{"formula": "pristine W(110)", "case": "reaction MoO2Cl2 → MoCl* + O* + O* + Cl* (in which further bonds part too), 1.13 nm² cell", "xc": "rev-vdW-DF2//r2SCAN+rVV10", "remark": "r2SCAN+rVV10 missed its lab check on barriers; a higher saddle may lie on the way; a lower path may exist; other bonds change too", "TS energy relative to separated reactants [eV]": -4.37, "largest barrier from a minimum on the path itself [eV]": 0.28}
{"formula": "amorphous HfO2 with 6.7×10¹⁴ OH/cm²", "case": "reaction MoCl5 → MoCl4* + Cl* at a full inhibitor layer of acetylacetone (enol) (bound by Hacac + OH* → C5H7O2* + H2O; 3.3 per nm²), less one molecule per cell,, 1.19 nm² cell", "xc": "r2SCAN+rVV10", "remark": "not checked against measurements; one patch of a glass that a learned potential made; the top may be a constrained point on the way into the layer", "TS energy relative to separated reactants [eV]": -0.26, "transition-state destabilization by the inhibitor (positive if raised), inhibited minus uninhibited surface at their respective best sites [eV]": 2.32}
{"formula": "amorphous SiO2 with 4.1×10¹⁴ OH/cm²", "case": "reaction O-H* + RuCp2 → O-Ru(C5H5)* + CpH (RuCp2 = bis(cyclopentadienyl)ruthenium), 1.45 nm² cell", "xc": "ωB97M-V//r2SCAN+rVV10", "remark": "r2SCAN+rVV10 missed its lab check on barriers; one patch of a glass that a learned potential made; the reference surface relaxed to a lower form; the slab has a lower form", "TS energy relative to separated reactants [eV]": 0.81}
{"formula": "pristine Ru(0001)", "case": "reaction Hf(NMe2)4 → Hf(NMe2)3* + NMe2* (Hf(NMe2)4 = tetrakis(dimethylamido)hafnium) at a full inhibitor layer of ethanethiol (bound by EtSH → C2H5S* + ½ H2; 6.3 per nm²), less one molecule per cell,, 1.57 nm² cell", "xc": "r2SCAN+rVV10", "remark": "not checked against measurements; a structure isn't fully relaxed; from a constrained structure, not a true saddle; the inhibitors move aside, over an unknown barrier", "TS energy relative to separated reactants [eV]": 2.74, "activation energy from the adsorbed state [eV]": 3.40, "transition-state destabilization by the inhibitor (positive if raised), inhibited minus uninhibited surface at their respective best sites [eV]": 5.94}
{"formula": "amorphous Al2O3 with 7.2×10¹⁴ OH/cm²", "case": "reaction [C2H3O2]* + Mo(cht)(CO)3 → [C2H3O2]Mo(cht)(CO)2* + CO (Mo(cht)(CO)3 = tricarbonyl(cycloheptatriene)molybdenum) at a full inhibitor layer of acetic acid (bound by AcOH + OH* → C2H3O2* + H2O; 5.4 per nm²), less one molecule per cell,, 1.11 nm² cell", "xc": "HSE06-D3(BJ)//r2SCAN+rVV10", "remark": "not checked against measurements; from a constrained structure, not a true saddle; one patch of a glass that a learned potential made; the reference layer relaxed to a lower form; the slab has a lower form", "TS energy relative to separated reactants [eV]": 0.91, "activation energy from the adsorbed state [eV]": 1.82}
{"formula": "β-Si3N4(0001) surface with OH and NH densities of 6.0 and 6.0 nm⁻², respectively", "case": "reaction O-H* + Ru(tmm)(CO)3 → O-Ru(CO)3(tmm·H)* (Ru(tmm)(CO)3 = tricarbonyl(trimethylenemethane)ruthenium) at a full inhibitor layer of bis(dimethylamino)dimethylsilane (bound by SiMe2(NMe2)2 + H* → SiC4H12N* + C2H7N; 2.0 per nm²), less one molecule per cell,, 1.50 nm² cell", "xc": "rev-vdW-DF2//r2SCAN+rVV10", "remark": "not checked against measurements; the slab has a lower form", "TS energy relative to separated reactants [eV]": 0.76, "activation energy from the adsorbed state [eV]": 1.40, "transition-state destabilization by the inhibitor (positive if raised), inhibited minus uninhibited surface at their respective best sites [eV]": -0.10, "ΔE_r for forming the adsorbed products from the non-interacting reactants [eV]": -0.30}
{"formula": "pristine Cu(111)", "case": "reaction Hf(NEtMe)4 → Hf(NEtMe)3* + NEtMe* (Hf(NEtMe)4 = tetrakis(ethylmethylamido)hafnium) at a full inhibitor layer of acetylacetone (enol) (bound by Hacac → C5H7O2* + ½ H2; 2.7 per nm²), less one molecule per cell,, 1.48 nm² cell", "xc": "r2SCAN+rVV10", "remark": "not checked against measurements; an unconfirmed saddle; the inhibitors move aside, over an unknown barrier", "TS energy relative to separated reactants [eV]": 0.03, "activation energy from the adsorbed state [eV]": 1.20, "transition-state destabilization by the inhibitor (positive if raised), inhibited minus uninhibited surface at their respective best sites [eV]": 1.55}
{"formula": "bare TiN(100)", "case": "reaction [C6H6N]* + Zr(NMe2)4 → NMe2* + [C6H6N]Zr(NMe2)3* (Zr(NMe2)4 = tetrakis(dimethylamido)zirconium) at a full inhibitor layer of aniline (bound by aniline → C6H6N* + ½ H2; 4.5 per nm²), less one molecule per cell,, 1.78 nm² cell", "xc": "rev-vdW-DF2//r2SCAN+rVV10", "remark": "not checked against measurements; an unconfirmed saddle", "TS energy relative to separated reactants [eV]": 1.06, "activation energy from the adsorbed state [eV]": 1.71}